{"formula": "Ge5Si", "sg": "I-4m2, no. 119", "xc": "MACE-MPA-0 (machine-learned potential)", "formation energy [eV/atom]": 0.0}